* Sr₂ZnSbBi (Cmc2₁): PET-OMat-S (machine-learned potential) Debye temperature (elastic) 178.8 K
* GeO2 (Pa-3): DFT (LDA) (remark: without LO-TO splitting) highest phonon wavenumber at q = 0 (without LO–TO splitting) 704 1/cm; vs measured: GeO2 (rutile, P42/mnm): highest zone-centre phonon = 870 cm⁻¹ (B2g Raman)
* Rb3WO3F3 (R3): CHGNet 0.3.0+D3(BJ) (machine-learned potential) B_0 32 GPa
* Zn₃TeO₂ (Cmc2₁): PET-MAD-S 1.6 (machine-learned potential) mean phonon thermal conductivity κ_ph at a temperature of 300 K 3.214 W/(m K), direction-averaged lattice contribution to the thermal conductivity at 300 K with every element isotopically pure 3.275 W/(m K)
* Li₄IClBr₂ (I4̄): DFT (LDA) average high-frequency dielectric constant 2.906, orientationally averaged refractive index in the long-wavelength limit 1.705, double refraction (n_e − n_o) 0.001
* LiSePS (Pm): hybrid DFT (HSE06) (remark: without LO-TO splitting) highest phonon wavenumber at q = 0 (without LO–TO splitting) 538 1/cm
* HfNb₃ (P4/mmm): hybrid DFT (HSE06) B_0 156 GPa
* Ti₂CuPd₅ (I4/mmm): DFT-PBEsol ν_H 0.323, longitudinal wave speed c_L in a polycrystal 5.468 km/s, v_t (polycrystal) 2.797 km/s, Debye temperature (elastic) 385.3 K
* LiNb3O8 (C2/c): DFT-PBEsol hole effective mass (harmonic mean over directions) 1.919 m0, G_VRH 56.27 GPa, Hill-averaged Young's modulus 142.8 GPa, maximum phonon frequency at Γ (simulation cell) 876.7 1/cm, ν_H 0.269, longitudinal wave speed c_L in a polycrystal 5.958 km/s
* Ga₂AlInN₂As₂ (Pm): PET-OMAD-S (machine-learned potential) V/N 17.1 Å³ per atom
* ScAl2N3 (I-4m2), at 10 GPa: DFT (r2SCAN) computed band gap 2.84 eV
* GaIn₄BAs₆ (Cm): hybrid DFT (HSE06) computed band gap 0.24 eV
* BaB₂GeO₆ (R3̄), under uniaxial strain of +1.5% in the [0001] direction, other dimensions fixed: DFT (r2SCAN) static dielectric constant 9.9
* PdAu₂Sn₄ (R3̄m), under uniaxial strain of +3% in the [0001] direction: r2SCAN+SOC density of states within about 0.2 eV of the Fermi energy 0.398 states/eV per atom, E_strain 4.100 meV per atom, uniaxial stress σ (positive in tension) 1.908 GPa
* Ti₃Se₂S₄ (C2/m), 1 GPa: r2SCAN+D3(BJ) (remark: without LO-TO splitting) highest phonon wavenumber at q = 0 (without LO–TO splitting) 371 1/cm
* V5Pd (Cmmm), -2.25% uniaxial strain along [001], other dimensions held: SevenNet-l3i5 (machine-learned potential) minimum optical phonon frequency ω_min at the Γ point (imaginary modes negative) -39.65 1/cm